According to r2SCAN shifted to the HSE06 gap, Rb₂ZnO₂ (Ibam) has a refractive index at long wavelengths of 1.77, an electronic permittivity of 3.13, a refractive index at 589 nm of 1.81, a birefringence at long wavelengths of 0.051, a birefringence at 589 nm of 0.055 and a Abbe number of 26.
At the r2SCAN+rVV10 shifted to the HSE06 gap level, CsReO2F4 (P-421m) shows a refractive index at long wavelengths of 1.58, an electronic permittivity of 2.48, a refractive index at 589 nm of 1.60, a birefringence at long wavelengths of 0.008, a birefringence at 589 nm of 0.007 and a Abbe number of 33.
At the r2SCAN shifted to the HSE06 gap level, Li₄ScF₇ (F4̄3m) shows a refractive index at long wavelengths of 1.36, an electronic permittivity of 1.84, a refractive index at 589 nm of 1.36, a Abbe number of 94, an onset of direct absorption at 1 per μm of 9.65 eV and a calculated onset above band gap of 0.02 eV.
At the r2SCAN+rVV10 shifted to the HSE06 gap level, Zn(H2PO4)2·2H2O (P21/c) shows a refractive index at long wavelengths of 1.57, an electronic permittivity of 2.45, a refractive index at 589 nm of 1.57, a birefringence at long wavelengths of 0.048, a birefringence at 589 nm of 0.049 and a Abbe number of 88.
According to r2SCAN shifted to the HSE06 gap, henmilite (Ca₂Cu[B(OH)₄]₂(OH)₄) has a refractive index at long wavelengths of 1.57, an electronic permittivity of 2.46, a refractive index at 589 nm of 1.58, a birefringence at long wavelengths of 0.047, a birefringence at 589 nm of 0.051 and a Abbe number of 69. In the lab, it shows a refractive index of 1.608 (henmilite, at 589 nm, middle principal value).
At the r2SCAN+rVV10 shifted to the HSE06 gap level, BaTeSe (C2) shows a refractive index at long wavelengths of 2.90, an electronic permittivity of 8.42, a refractive index at 589 nm of 2.68, a birefringence at long wavelengths of 1.398, a birefringence at 589 nm of 1.300 and an onset of direct absorption at 1 per μm of 1.51 eV.
At the r2SCAN shifted to the HSE06 gap level, Ba₂SrF₆ (Immm) shows a refractive index at long wavelengths of 1.49, an electronic permittivity of 2.23, a refractive index at 589 nm of 1.50, a birefringence at long wavelengths of 0.001, a birefringence at 589 nm of 0.001 and a Abbe number of 95.
According to r2SCAN shifted to the HSE06 gap, Cr(SH)S (Pnma) has a refractive index at long wavelengths of 2.80, an electronic permittivity of 7.82, a refractive index at 589 nm of 3.35, a birefringence at long wavelengths of 0.111, a birefringence at 589 nm of 0.113 and an onset of direct absorption at 1 per μm of 1.92 eV.
According to r2SCAN+rVV10 shifted to the HSE06 gap, C₁₁H₁₅N₅O₆ (P2₁) has a refractive index at long wavelengths of 1.82, an electronic permittivity of 3.29, a refractive index at 589 nm of 1.94, a birefringence at long wavelengths of 0.422, a birefringence at 589 nm of 0.658 and an onset of direct absorption at 1 per μm of 2.85 eV.
According to r2SCAN+rVV10 shifted to the HSE06 gap, Cs₂KBr₃ (P3̄m1) has a refractive index at long wavelengths of 1.62, an electronic permittivity of 2.64, a refractive index at 589 nm of 1.65, a birefringence at long wavelengths of 0.004, a birefringence at 589 nm of 0.005 and a Abbe number of 38.
According to r2SCAN shifted to the HSE06 gap, Ho3ReO7 (C2221) has a refractive index at long wavelengths of 2.11, an electronic permittivity of 4.46, a refractive index at 589 nm of 2.24, a birefringence at long wavelengths of 0.053, a birefringence at 589 nm of 0.139 and an onset of direct absorption at 1 per μm of 2.03 eV.
According to r2SCAN+U shifted to the HSE06 gap, Na₂Mn(AsO₄)(CO₃) (P2₁/m) has a refractive index at long wavelengths of 1.73, an electronic permittivity of 2.98, a refractive index at 589 nm of 1.83, a birefringence at long wavelengths of 0.198, a birefringence at 589 nm of 0.292 and an onset of direct absorption at 1 per μm of 2.60 eV.
At the r2SCAN shifted to the HSE06 gap level, YSi4B18C (C2/m) shows a refractive index at long wavelengths of 3.02, an electronic permittivity of 9.14, a refractive index at 589 nm of 3.31, a birefringence at long wavelengths of 0.102, a birefringence at 589 nm of 0.145 and an onset of direct absorption at 1 per μm of 2.51 eV.
At the r2SCAN shifted to the HSE06 gap level, yttrium borate (Cmcm) shows a refractive index at long wavelengths of 1.73, an electronic permittivity of 2.99, a refractive index at 589 nm of 1.75, a birefringence at long wavelengths of 0.051, a birefringence at 589 nm of 0.053 and a Abbe number of 59.
At the r2SCAN shifted to the HSE06 gap level, double perovskite strontium yttrium tantalate shows a refractive index at long wavelengths of 1.95, an electronic permittivity of 3.81, a refractive index at 589 nm of 1.99, a birefringence at long wavelengths of 0.010, a birefringence at 589 nm of 0.011 and a Abbe number of 39.
At the r2SCAN shifted to the HSE06 gap level, K₂CdPt₂O₆ (C2/m) shows a refractive index at long wavelengths of 2.16, an electronic permittivity of 4.65, a refractive index at 589 nm of 2.25, a birefringence at long wavelengths of 0.290, a birefringence at 589 nm of 0.345 and a Abbe number of 16.
At the r2SCAN shifted to the HSE06 gap level, La3MnFeS7 (P63) shows a refractive index at long wavelengths of 2.57, an electronic permittivity of 6.63, a refractive index at 589 nm of 2.81, a birefringence at long wavelengths of 0.009, a birefringence at 589 nm of 0.039 and an onset of direct absorption at 1 per μm of 2.37 eV.
According to r2SCAN+U+rVV10 shifted to the HSE06 gap, NaTl₂TiBr₆ (P1̄) has a refractive index at long wavelengths of 2.03, an electronic permittivity of 4.10, a refractive index at 589 nm of 2.10, a birefringence at long wavelengths of 0.031, a birefringence at 589 nm of 0.042 and an onset of direct absorption at 1 per μm of 2.73 eV.
According to r2SCAN+rVV10 shifted to the HSE06 gap, Bi₂GeTe₄ (R3̄m) has a refractive index at long wavelengths of 5.46, an electronic permittivity of 29.8, a refractive index at 589 nm of 6.51, a birefringence at long wavelengths of 0.251, a birefringence at 589 nm of 1.084 and an onset of direct absorption at 1 per μm of 1.08 eV.
According to r2SCAN+rVV10 shifted to the HSE06 gap, SiSb (C2/m) has a refractive index at long wavelengths of 3.58, an electronic permittivity of 12.8, a refractive index at 589 nm of 4.34, a birefringence at long wavelengths of 0.124, a birefringence at 589 nm of 0.308 and an onset of direct absorption at 1 per μm of 1.40 eV.
According to r2SCAN shifted to the HSE06 gap with spin–orbit coupling, Li6I5Br (C2/m) has a refractive index at long wavelengths of 1.99, an electronic permittivity of 3.97, a refractive index at 589 nm of 2.05, a birefringence at long wavelengths of 0.001, a birefringence at 589 nm of 0.001 and a Abbe number of 26.
According to r2SCAN+U shifted to the HSE06 gap, BaFe₄Sb₂O₁₂ (I4/m) has a refractive index at long wavelengths of 2.04, an electronic permittivity of 4.16, a refractive index at 589 nm of 2.11, a birefringence at long wavelengths of 0.076, a birefringence at 589 nm of 0.086 and a Abbe number of 19.
According to r2SCAN shifted to the HSE06 gap, LuBiO3 (R-3) has a refractive index at long wavelengths of 2.23, an electronic permittivity of 4.99, a refractive index at 589 nm of 2.31, a birefringence at long wavelengths of 0.024, a birefringence at 589 nm of 0.023 and a Abbe number of 23.
At the r2SCAN shifted to the HSE06 gap level, KZnSeF (P6₃mc) shows a refractive index at long wavelengths of 1.95, an electronic permittivity of 3.80, a refractive index at 589 nm of 2.03, a birefringence at long wavelengths of 0.290, a birefringence at 589 nm of 0.364 and a Abbe number of 14.
At the r2SCAN shifted to the HSE06 gap level, GaP2O6F (C2/c) shows a refractive index at long wavelengths of 1.55, an electronic permittivity of 2.41, a refractive index at 589 nm of 1.56, a birefringence at long wavelengths of 0.035, a birefringence at 589 nm of 0.036 and a Abbe number of 82.
According to r2SCAN+U shifted to the HSE06 gap, neodymium chromite (Pnma) has a refractive index at long wavelengths of 2.14, an electronic permittivity of 4.58, a refractive index at 589 nm of 2.19, a birefringence at long wavelengths of 0.023, a birefringence at 589 nm of 0.025 and a Abbe number of 36.
At the r2SCAN+U+rVV10 shifted to the HSE06 gap level, iron(II) tetrafluoroborate (C2/m) shows a refractive index at long wavelengths of 1.40, an electronic permittivity of 1.97, a refractive index at 589 nm of 1.41, a birefringence at long wavelengths of 0.025, a birefringence at 589 nm of 0.026 and a Abbe number of 110.
According to r2SCAN shifted to the HSE06 gap, CaCu3Ga2Ru2O12 (Pn-3) has a refractive index at long wavelengths of 2.91, an electronic permittivity of 8.47, a refractive index at 589 nm of 4.30, an onset of direct absorption at 1 per μm of 1.84 eV, a calculated onset above band gap of 0.01 eV and an onset of direct absorption at 10 per μm of 1.99 eV.
According to r2SCAN shifted to the HSE06 gap, RbCaGaF₆ (Imma) has a refractive index at long wavelengths of 1.42, an electronic permittivity of 2.03, a refractive index at 589 nm of 1.43, a birefringence at long wavelengths of 0.009, a birefringence at 589 nm of 0.010 and a Abbe number of 100.
According to r2SCAN+rVV10 shifted to the HSE06 gap, YAuTe₂ (Cm) has a refractive index at long wavelengths of 3.29, an electronic permittivity of 10.8, a refractive index at 589 nm of 3.77, a birefringence at long wavelengths of 0.184, a birefringence at 589 nm of 0.492 and an onset of direct absorption at 1 per μm of 0.90 eV.
At the r2SCAN shifted to the HSE06 gap level, K2Zn3S4 (Ibam) shows a refractive index at long wavelengths of 2.10, an electronic permittivity of 4.41, a refractive index at 589 nm of 2.18, a birefringence at long wavelengths of 0.048, a birefringence at 589 nm of 0.055 and a Abbe number of 20.
According to r2SCAN+rVV10 shifted to the HSE06 gap, C₅H₁₃ClN₂O (P2₁) has a refractive index at long wavelengths of 1.61, an electronic permittivity of 2.58, a refractive index at 589 nm of 1.62, a birefringence at long wavelengths of 0.084, a birefringence at 589 nm of 0.089 and a Abbe number of 59.